Simulation summary

| Formula | Space group | Theory | Mean distance d<sub>avg</sub> of the 12 nearest atoms from the Pt site [Å] |
|---|---|---|---|
| Ag4 Cu1 Pt1 | C2/m, no. 12 | r2SCAN | 2.825 |